First-principles data

DFT-PBE predicts that BaLaIn2 (Cmmm) has a total magnetic moment per atom of 0.00 Bohr magnetons per atom.

DFT-r2SCAN gives Pd2ZnAl (Fm-3m) a planar-surface α_s of 23 %, a localized surface plasmon resonance quality factor −ε_1/ε_2 at 633 nm of 2.84, a reflectivity R(λ = 633 nm) of 82 % and a visible light transmission (VLT) at 10 nm film thickness of 61 %.

DFT-HSE06 gives Li₂SiAs₂ (#122) a calculated minimum direct energy gap of 1.91 eV.

DFT-r2SCAN predicts that Ca₂Sn₂GeTe₅ (#166) has a total magnetic moment per atom of 0.00 Bohr magnetons per atom.

DFT-r2SCAN predicts that CaTc4P2 (Cmmm) has a total magnetic moment per atom of 0.00 Bohr magnetons per atom.

r²SCAN+rVV10 gives NaLaSnSe₄ (#40) a ΔH_f of -1.33 eV atom⁻¹.

the Bethe-Salpeter equation (on r²SCAN's bands) gives Y₂ONF (#164) a S_1 exciton binding energy (BSE) of 0.769 eV and a ΔE_ST of 236.8 meV.

DFT-HSE06 gives CuScTe2 (R3m) a calculated minimum direct energy gap of 1.55 eV, a ρ_calc of 5.67 g/cm^3 and an energy relative to competing phases of -23 meV atom⁻¹.

the Bethe-Salpeter equation (on r²SCAN's bands) gives Rb₂PbCl₆ (#225) a total oscillator strength f_tot of the first bright exciton of 0.78 per nm³, a ΔE_ST of 188.8 meV, a S_1 exciton binding energy (BSE) of 0.852 eV and an energy of the first bright exciton relative to the lowest singlet exciton of 473 meV.

DFT-HSE06 predicts that Na₃LiTi₂O₆ (#15) has a high-frequency relative permittivity of 3.73, a lowest optical phonon frequency ω_opt(Γ) of 78 1/cm and a maximum zone-center phonon frequency with LO-TO splitting of 732 1/cm.

DFT-PBEsol predicts that Ca₃In (#221) has a calculated band gap of 0.00 eV.

phonons alone in r²SCAN, at 300 K predicts that TiBeC (#187) has a mean free path of conduction electrons at 300 K with the r2SCAN meta-GGA of 49.6 nm.

DFT-r2SCAN gives NaN₃ (#191) a lowest optical phonon frequency of 18 1/cm, an ω_max(Γ) without LO-TO splitting of 2136 1/cm and a phonon ω_rms of 733 1/cm.

DFT-PBEsol gives BaAuGe (#44) a V/N of 24.8 A^3/atom.

DFT-r2SCAN predicts that MgGaGe (#129) has a ρ_calc of 4.66 g/cm^3, an energy relative to competing phases of 206 meV atom⁻¹, a cohesive energy of 2.78 eV atom⁻¹ and a DOS at E_F of 0.37 per eV per atom.

evGW0 gives RbLiF₂ (#122) a calculated band gap of 11.62 eV.